Simulation summary

## ordered Mg0.5Cd0.5Se0.75Te0.25 [No. 5], Cl-on-Se substitution (site 2 of 2), 1 in 12
GGA-PBEsol results
substitution energy: 0.51 eV